First-principles data

Hf2Mo9Ti (Immm) by HSEsol => density of states within about 0.4 eV of the Fermi energy 0.492 states/eV per atom
Fe17Lu2 (R-3m) by HSE06 => density of states within about 0.4 eV of the Fermi energy 0.334 states/eV per atom, spin polarization near the Fermi level -39.08 %, largest local magnetic moment (spin contribution) 3.003 μB
Fe2O9Sr3Ti (P4/mmm), uniaxial [110] strain of +1.6%, laterally clamped by PBEsol => density of states within about 0.4 eV of the Fermi energy 0.208 states/eV per atom, spin polarization near the Fermi level -32.68 %, largest local magnetic moment (spin contribution) 2.688 μB, strain energy per atom 2.570 meV per atom, uniaxial tensile stress (negative in compression) 4.913 GPa
MgCu5S3Te3 (P3m1) by optB88-vdW => density of states within about 0.4 eV of the Fermi energy 0.701 states/eV per atom
VFePd4 (Cmmm) by PBEsol+SOC (remark: doubtful) => density of states within about 0.4 eV of the Fermi energy 0.802 states/eV per atom, largest local magnetic moment (spin contribution) 2.700 μB, maximum on-site orbital magnetic moment (absolute value) 0.036 μB
Ta4ReWMnCu (Pmm2) by PBEsol => density of states within about 0.4 eV of the Fermi energy 0.574 states/eV per atom
GaMn2Ru (P4/mmm) by r2SCAN => density of states within about 0.4 eV of the Fermi energy 0.480 states/eV per atom, largest local magnetic moment (spin contribution) 3.602 μB
Cu2GaMnSe4 (Ama2) by PBEsol (remark: not the ground state) => density of states within about 0.4 eV of the Fermi energy 0.390 states/eV per atom, spin polarization near the Fermi level 41.88 %, largest local magnetic moment (spin contribution) 3.949 μB, configurational energy (I-42m ordering taken as zero) 10.67 meV per atom
iridium oxide (IrO2) (Pa-3) by HSE06 => density of states within about 0.4 eV of the Fermi energy 0.530 states/eV per atom, VRH shear modulus G 147.8 GPa, Young's modulus (Voigt–Reuss–Hill average) 388.2 GPa, single-crystal elastic constant C11 538.7 GPa, single-crystal elastic constant C12 249.3 GPa, single-crystal elastic constant C44 150.0 GPa
GePtSiTi2 (Cmmm) by HSE06 (remark: doubtful: the average over energy may be far from the value at the Fermi level itself, and can even change the other way) => density of states within about 0.4 eV of the Fermi energy 0.410 states/eV per atom
CrGaRu2Zn (Pmmn) by PBEsol => density of states within about 0.4 eV of the Fermi energy 0.547 states/eV per atom, spin polarization near the Fermi level 45.13 %, largest local magnetic moment (spin contribution) 1.256 μB
C8H8O2Te2 (P-1), ε_biax = -1% in the (001) plane by rVV10 => density of states within about 0.4 eV of the Fermi energy 0.103 states/eV per atom, strain energy per atom 0.256 meV per atom, direction-averaged in-plane stress σ_ip (positive for tension) -0.342 GPa
O4TaTi (P2/c) by r2SCAN => density of states within about 0.4 eV of the Fermi energy 0.287 states/eV per atom, spin polarization near the Fermi level 93.42 %, largest local magnetic moment (spin contribution) 0.813 μB
Pd5Pt3W4 (C2) by SOGGA => density of states within about 0.4 eV of the Fermi energy 0.523 states/eV per atom
manganese dihydride (MnH2) (I4/mmm), at p = 15 GPa by HSE06 (remark: not the ground state) => density of states within about 0.4 eV of the Fermi energy 0.176 states/eV per atom, largest local magnetic moment (spin contribution) 2.362 μB
CoNi2PtSi4 (Amm2), Amm2 ordering, 50% unlike pairs by optB86b-vdW => density of states within about 0.4 eV of the Fermi energy 0.368 states/eV per atom
FeCo4Ni8 (C2/m), at 2 GPa by HSE12 => density of states within about 0.4 eV of the Fermi energy 0.286 states/eV per atom, spin polarization near the Fermi level -32.95 %, largest local magnetic moment (spin contribution) 3.382 μB
CoSiTa (P-42m) by r2SCAN+rVV10 => density of states within about 0.4 eV of the Fermi energy 0.338 states/eV per atom, configurational energy (F-43m ordering taken as zero) 367.8 meV per atom
AgAuPd4Sn2 (P4/nmm) by WC => density of states within about 0.4 eV of the Fermi energy 0.420 states/eV per atom
S3SeTe4Ti4 (P3m1) by r2SCAN+rVV10 (remark: doubtful) => density of states within about 0.4 eV of the Fermi energy 0.626 states/eV per atom
HfTaTeSSe2 (Pm), +1.2% biaxial strain in the (001) plane by r2SCAN+rVV10 => density of states within about 0.4 eV of the Fermi energy 0.449 states/eV per atom, strain energy per atom 3.303 meV per atom, direction-averaged in-plane stress σ_ip (positive for tension) 1.740 GPa
Au3InSb2 (Cmcm), ε_[100] = +2%, uniaxial by WC => density of states within about 0.4 eV of the Fermi energy 0.376 states/eV per atom
GaIn2PtZr4 (I4/mmm) by r2SCAN => density of states within about 0.4 eV of the Fermi energy 0.658 states/eV per atom
U3Si (I4/mcm) by LAK => density of states within about 0.4 eV of the Fermi energy 1.907 states/eV per atom
Mn2NbZr (I41/amd), opposite spins on successive (001) layers by PBEsol => density of states within about 0.4 eV of the Fermi energy 0.890 states/eV per atom, largest local magnetic moment (spin contribution) 0.000 μB, ΔE vs. FM start 2.76 meV per Mn atom
Ni9PdSn2 (P4/mmm) by r2SCAN => density of states within about 0.4 eV of the Fermi energy 0.965 states/eV per atom, spin polarization near the Fermi level -47.15 %, largest local magnetic moment (spin contribution) 0.755 μB
AlCo2Ni2Sn (Pmc21), using the Co2Ni2SnSi cell parameters by PBEsol => density of states within about 0.4 eV of the Fermi energy 0.938 states/eV per atom, spin polarization near the Fermi level -38.99 %, largest local magnetic moment (spin contribution) 0.779 μB
Pd9Ta2V (P4/mmm) by PBEsol => density of states within about 0.4 eV of the Fermi energy 0.892 states/eV per atom, spin polarization near the Fermi level 49.97 %, largest local magnetic moment (spin contribution) 2.164 μB
As2In6N3P (P3m1), P3m1 ordering, 17% unlike pairs by r2SCAN-L => density of states within about 0.4 eV of the Fermi energy 0.111 states/eV per atom
IrMg3O6 (R-3) by r2SCAN => density of states within about 0.4 eV of the Fermi energy 0.623 states/eV per atom
Mo4Se10Ta (P1), at p = 4.5 GPa by LDA => density of states within about 0.4 eV of the Fermi energy 0.313 states/eV per atom
Nb4SSe6Te (Cm) by r2SCAN+D3(BJ) => density of states within about 0.4 eV of the Fermi energy 0.646 states/eV per atom